Simulation summary

| Formula | Functional | Formation energy relative to the binaries [meV/atom] |
|---|---|---|
| 10 µm thick 3C-SiC layer doped at 5 × 10¹⁵ cm⁻³ | PBEsol | 0.0 |